Calculated properties

detachment of one carbon atom from a C4* star to form CCC* and C* on Al3Ti(110) with Al termination, star-C4: three bare carbon atoms around a fourth | harmonic transition-state theory on RPBE//rev-vdW-DF2 | log10 of the forward rate constant in s⁻¹ (200 °C) 5.6 | log10 of the forward rate constant in s⁻¹ (300 °C) 7.0 | log10 of the forward rate constant in s⁻¹ (400 °C) 8.0 | log10 of the backward rate constant in s⁻¹ (300 °C, per site at unit coverages) -3.6
AB-type thermal ALD of TiSi (A = TiCl4, B = Si3H8) on Si-terminated TiSi(210) (lattice constants b < c < a), doses: 10 Pa for 2 s then 100 Pa for 10 s, with 5 s purges | a mean-field microkinetic model on r2SCAN+rVV10//rev-vdW-DF2 (worse than guessing on published processes) (remark: this model missed its lab check; some by-products' volatility is assumed; no growth of TiSi; that may be false, as this functional puts deposition too far uphill) | net Si growth per cycle (400 °C) 0.00 atoms/nm² | net Ti growth per cycle (400 °C) 0.00 atoms/nm²
slab of Si0.5Ge0.5(100)-(2×1) with each dimer atom capped by a single H and HCl subsequently added at an areal density of 0.8 nm⁻², recoil ejection of Cl from the surface, kick along the outward normal to the Cl atom, which has 1 Cl-Si bond to the surface and is outermost, 1.22 nm² cell at 0 K, one trajectory after a recoil of 4.99 eV | r2SCAN molecular dynamics | magnetic moment within the Cl's atomic spheres (at 10.19 fs) 0.00 μB | magnetic moment within the Cl's atomic spheres (at 22.48 fs) 0.00 μB | magnetic moment within the Cl's atomic spheres (at 35.68 fs) 0.00 μB | magnetic moment within the Cl's atomic spheres (at 53.28 fs) 0.30 μB | magnetic moment within the Cl's atomic spheres (at 77.48 fs) 0.43 μB
0°-aligned SnSe2 bilayer with AbC-BcA stacking order, sites lettered from the bottom, anions in capitals | rev-vdW-DF2 with spin-orbit coupling (remark: not checked against measurements) | valence band maximum relative to the vacuum above (at Γ) -6.063 eV | share of the valence band maximum on layer 1 from the bottom 50 % | share of the valence band maximum on layer 2 from the bottom 50 % | conduction band minimum relative to the vacuum above (at M) -5.696 eV | share of the conduction band minimum on layer 1 from the bottom 50 % | share of the conduction band minimum on layer 2 from the bottom 50 %
amorphous SiO2 surface with an OH density of 4.1 nm⁻², reaction WF6 → WF5* + F* at a full inhibitor layer of acetic acid (bound by AcOH + OH* → C2H3O2* + H2O; 3.4 per nm²), less one molecule per cell,, 1.45 nm² cell | r2SCAN+rVV10 (remark: one patch of a glass that a learned potential made; the slab has a lower form) | reacting W-O distance at the transition state 1.93 Å | reacting F-Si distance at the transition state 1.66 Å | reacting W-F distance at the transition state 2.53 Å | reacting O-Si distance at the transition state 2.26 Å
gas-phase dissociative ionization e⁻ + Ir(acac)(CO) → Ir(acac) + CO⁺ + 2 e⁻, acac: acetylacetonato | ωB97M-V//ωB97X-D3(BJ) (remark: not checked against measurements) | thermochemical threshold energy at 0 K 17.11 eV
a-InGaZnO4 cooled at a rate of 3 × 10¹² K/s, O atom (neighbours Ga at 1.91 Å (which has 5 O), Zn at 1.94 Å (3 O), In at 2.12 Å (5 O); 2.93 Å from the defect) at an O vacancy (charge +1; the missing O was bonded to 1 In, 1 Ga and 2 Zn; nearest metals Ga at 1.6 Å, In at 2.1 Å, Zn at 2.5 Å, Zn at 2.5 Å and Zn at 3.7 Å) | r²SCAN (remark: not checked against measurements; a learned potential made the glass; this form is never the stable one in HSE06) | isotropic ¹⁷O hyperfine coupling -42.9 MHz | principal ¹⁷O hyperfine value (smallest in size) -29.6 MHz | principal ¹⁷O hyperfine value (middle in size) -30.0 MHz | principal ¹⁷O hyperfine value (largest in size) -69.1 MHz
2×1-reconstructed Si(100) slab with both atoms of every dimer singly H-terminated, C atom (in C2H5O; bonded to 2 H, O and C) of reacted MeCHO (turned into C2H5O (with H from the slab, on Si)), coverage 0.85 per nm² | r2SCAN+rVV10 (remark: other products may be lower) | bond length C-H 1.10 Å | bond length C-O 1.43 Å | bond length C-C 1.51 Å | height above the adsorbate-free surface's top heavy atom 1.9 Å
SiCH3* dissociation to CH3* + Si* on C/Mo(110) with 12.5 C atoms/nm², 1.12 nm² cell | harmonic transition-state theory on RPBE//rev-vdW-DF2 (remark: the surface itself rearranges; the layer rearranges into a lower form than its reference; the layer has a lower arrangement that the search missed; the barrier may be too high, as the path starts above the reactants' lowest state; counts from the reactant's rearranged layer; the top may be too high, as its layer is in a higher form than the reactant's; may include a further rebuilding of the surface; the barrier may be too low, as DFT didn't follow the whole path) | log10 of the forward rate constant in s⁻¹ (200 °C) -9.7 | log10 of the forward rate constant in s⁻¹ (300 °C) -5.8 | log10 of the forward rate constant in s⁻¹ (400 °C) -3.1
carbon-bridged OSG (SiCOH) with bridging CH2:O = 1:3 (model Si32C16O48H32), reaction Si-C + H2O → Si-OH + H-C of one molecule with one Si-C bond, at one 1.86 Å bond picked as typical, with the attacked Si bonded to 2 O and 2 C, and the leaving C to 2 H and 2 Si at angles of 108°, 110° and 118° to the bond | transition-state theory on r2SCAN+rVV10 (remark: not checked against measurements; the glass is a bond-switching model; no tunnelling or back reaction) | log10 of the prefactor in s⁻¹ (including the zero-point term, 900 °C) 12.1
amorphous In-Zn oxide (In:Zn = 1:2), H atom (neighbours Zn at 1.70 Å (which has 4 O), In at 1.96 Å (4 O); nearest O at 2.17 and 2.39 Å) at interstitial H (charge 0; as H on metal; nearest metals Zn at 1.7 Å, In at 2.0 Å, Zn at 2.3 Å, In at 2.8 Å and In at 2.9 Å) | r²SCAN (remark: a learned potential made the glass; the structure isn't a minimum in HSE06; this form is never the stable one in HSE06) | net s spin on the atom (in its PAW sphere) 0.146 electrons
gas-phase dissociative ionization e⁻ + HfCl3(NMe2) → HfCl2(NMe2)⁺ + Cl + 2 e⁻ | B2GP-PLYP-D3(BJ)//ωB97X-D3(BJ) (remark: not checked against measurements) | thermochemical threshold energy at 0 K 12.09 eV
a regular O atom near the interface of amorphous Al2O3 on bixbyite In2O3(001), 1.9 Å into the amorphous Al2O3 from interface 2, total charge +1, reaction: O-H → H on another O, sought towards the channel's middle | HSE06 + transition-state theory with a kT/h prefactor (remark: one path at one site in one model; not checked against measurements) | log10 of the zero-point-corrected forward rate per second (at 125 °C) 10.5 | log10 of the zero-point-corrected forward rate per second (at 400 °C) 11.7 | log10 of the zero-point-corrected reverse rate per second (at 125 °C) 4.5 | log10 of the zero-point-corrected reverse rate per second (at 400 °C) 8.2
2H-WSe2 (P63/mmc, No. 194), B incorporated on the Se sublattice (B_{Se}) | G0W0@r2SCAN + r2SCAN+rVV10 relaxation energies (remark: not converged with the cell's size; not checked against measurements) | transition level above valence band (0/-1) 0.30 eV
intermediate in the aqueous cleavage of the Si-N bond of Si(OH)3-N(CH3)2 (a cluster model of SiCN) by water, 3 further explicit waters, in pure water, associative path; at this point: adduct | ωB97M-V/SMD//B3LYP-D4 | Si-N Wiberg bond order (bond to the leaving group) 0.39 | intrinsic atomic orbital charge on the central Si 1.85 e | intrinsic atomic orbital charge on the leaving N -0.47 e
Al-substituted rutile TiO2 (16-f.u. supercell, 2 Al_Ti, 1 oxygen vacancy), lowest arrangement found, (001) film at +2% biaxial strain, space group Cm | r2SCAN+rVV10 (remark: not checked against measurements; the rutile cell can't hold a distortion that may lower it) | mean bond length of Al 1.913 Å | shortest bond of Al 1.858 Å | effective coordination number of Al 5.9 | largest displacement of Al from its ideal site 0.08 Å | mean bond length of Ti 1.941 Å | shortest bond of Ti 1.740 Å
amorphous HfO2 with 6.7 OH per nm², reaction [C5H9O2]* + HfCp(NMe2)3 → NMe2* + [C5H9O2]Hf(C5H5)(NMe2)2* (HfCp(NMe2)3 = (cyclopentadienyl)tris(dimethylamido)hafnium) at a full inhibitor layer of pivalic acid (bound by tBuCOOH + OH* → C5H9O2* + H2O; 3.3 per nm²), less one molecule per cell,, 1.19 nm² cell, gas at 10 Pa | transition-state theory on optB88-vdW//r2SCAN+rVV10 (remark: not checked against measurements; a product has no bond to the surface, and might desorb; an unconfirmed saddle; one patch of a glass that a learned potential made; with estimated vibrations) | log10 of the reverse rate constant in s⁻¹ (250 °C) -4.6
Al2Y (Fd-3m, No. 227), off-center Cl on the Al site | r2SCAN + defect scattering theory (remark: not checked against measurements) | residual resistivity in the dilute limit 39.6 μΩ cm per at.%
two-atom system of uncharged P and Ag in free space, lowest electronic state found, head-on collision, by centre-of-mass energy | scalar-relativistic MP2 (remark: not checked against measurements) | distance of closest approach (at 1000 eV) 0.546 Å | distance of closest approach (at 3000 eV) 0.3723 Å
amorphous In-Ga-Zn-O (In:Ga:Zn = 1:1:4), In atom (bonded to 6 O; 3.79 Å from the defect) at an O vacancy holding one H (charge -1; as H on metal; the missing O was bonded to 1 In and 3 Zn; nearest metals Zn at 1.6 Å, Zn at 1.8 Å, In at 2.0 Å, Zn at 2.1 Å and Zn at 3.5 Å) | LAK on r2SCAN geometries (remark: such values missed their lab check, which had only other elements; a learned potential made the glass; it may ionize in a larger cell; metals trap two of the electrons, and in HSE06 such forms are almost never as stable as charge +1; the sign means little, as η is near 1) | quadrupole coupling C_Q of ¹¹⁵In 120 MHz
the fcc Rh(111) / Ir2Si-terminated MnP-type IrSi(101) junction, listed from the bottom up, matched at 12:3 surface cells, strained by up to 2.4%, close-packed rows parallel | PBEsol + SOC + Landauer transport (remark: the same calculation in r2SCAN missed its lab check on sharp joins of pure metals; an idealized interface; may not be converged; a lower structure may exist) | specific resistance 5.32 fΩ m² | mean electron reflection probability (incident from the lower Rh) 93.9 % | mean electron reflection probability (incident from the upper IrSi) 40.9 % | Landauer conductance per area 0.1266 ×10¹⁵ S/m²
wurtzite ZnO doped with 8.33% Be on the cation sites, (0001) film at 0% biaxial strain, one quasi-random Zn44Be4O48 cell, single domain | r2SCAN+rVV10 (remark: not checked against measurements) | piezoelectric constant e33 1.28 C/m² | piezoelectric constant e31 -0.65 C/m² | piezoelectric constant e15 -0.51 C/m² | piezoelectric constant e31,f of a clamped film -1.30 C/m²
substitutional Al at the Si site in an amorphous SiO2 stack between Mo(110) electrodes with 1.8 extra O/nm², 3.2 Å from the electrode's outer plane at interface 1, in the amorphous SiO2, at a site bonded to 4 O, 8.9×10¹³ per cm² | LAK (remark: one site in one model; includes a wider rearrangement of the stack; only its sign was checked against measurements) | shift of the electron barrier (positive if the effective work function rises) 0.25 eV
wurtzite GaN, H interstitial paired with a N vacancy (H_{i}–V_{N}), charge +1, spin 1/2, about Cs symmetry, nucleus: N with 4 Ga at 1.90 to 1.95 Å, 4.76 Å from the atom with the most spin | HSE06 (remark: this charge is never the stable one) | isotropic ¹⁴N hyperfine coupling a 8.79 MHz | axial ¹⁴N hyperfine coupling b (A∥ = a + 2b) 1.32 MHz | quadrupole coupling eQVzz/h of ¹⁴N 0.23 MHz | field-gradient asymmetry η 0.34 | net spin on the atom (in its Voronoi cell) 0.026 electrons | net s spin on the atom (in its PAW sphere) 0.003 electrons
Si3H8 adsorbed on Ni/Si-terminated NiSi(010) (axes b < a < c) | optB88-vdW//rev-vdW-DF2 (remark: the same calculation in rev-vdW-DF2 missed its lab check; an adsorbate has partly split; some starts fell apart, so it may be short-lived) | adsorption energy (negative if bound) -1.52 eV | formation energy (against SiH4(g) and H2(g)) -1.33 eV
gaseous Y(EtCp), name: (ethylcyclopentadienyl)yttrium | PBE0-D3(BJ)//ωB97X-D3(BJ) (remark: not checked against measurements; a ground state's spin is unsure) | vertical ionization energy 5.26 eV | adiabatic ionization energy (the cation is rearranged) 5.00 eV | vertical electron affinity 0.52 eV | adiabatic electron affinity 0.59 eV
(331) twin boundary in C54 TiSi2, with a the shortest axis and c the longest | r2SCAN + Landauer transport (remark: this method missed its lab check on pure metals' clean boundaries) | specific resistance 1.89 fΩ m² | mean electron reflection probability 55.2 % | Landauer conductance per area 0.2922 ×10¹⁵ S/m²
GaMe3 adsorbed on bare α-MoO3(010), coverage 0.77 per nm², intact | r2SCAN+rVV10 (remark: the gap nearly closes, so it's sensitive to the cell and method; at best metastable, as a reacted form is lower in r2SCAN+rVV10) | deformation energy of the surface 0.04 eV | deformation energy of the adsorbate 0.06 eV | interaction energy of the deformed adsorbate and surface -0.66 eV | nonlocal dispersion term of the adsorption energy -0.33 eV
surface reaction CN(a) → C(a) + N(a) on the Ir(211) facet | r2SCAN+rVV10//rev-vdW-DF2 (remark: the same calculation in rev-vdW-DF2 missed its lab check) | activation barrier from the adsorbed reactant 1.20 eV
dissociative electron ionisation of an isolated C2F molecule giving neutral C2, F⁺ and 2 outgoing electrons, parent molecule: fluoroethynyl radical | ωB97M-V//ωB97X-D3(BJ) (remark: not checked against measurements; unsure, as CCSD(T) disagrees) | thermochemical threshold energy at 0 K 22.47 eV
aniline adsorbed on a free monolayer of h-BN, coverage 0.74 per nm², intact | HSE06-D3//r2SCAN+rVV10 (remark: not checked against measurements) | adsorption energy (negative if bound) -0.59 eV
clean, distorted cubic TaN(100) surface, surface Ta atom (bonded to 5 N, and to Cl of the adsorbate; 0.6 Å below the adsorbate-free surface's top heavy atom; one of 3 alike) beside reacted SiHCl3 (split into Cl2HSi (on Ta) and Cl (on Ta)), coverage 0.65 per nm² | RPBE ΔSCF on r2SCAN+rVV10 geometries (remark: its lab check passed, but had no case like this; the thin slab distorts; the surface is metastable, as it has a lower form; the slab is probably too thin, so it may be 0.4 eV off; other products may be lower) | core-level Ta 4f7/2 binding-energy shift (relative to the substrate's own line) -0.04 eV